- PH3 adsorbed on fluorinated wurtzite ZnO(0001), with 5.6 bridging F per nm², coverage 0.92 per nm², intact: r2SCAN+rVV10 (remark: the slab has an unscreened polarization field; a bond of the surface opens) shortest bond from adsorbate P to surface Zn 2.38 Å, largest change in P-H bond length on adsorption -0.015 Å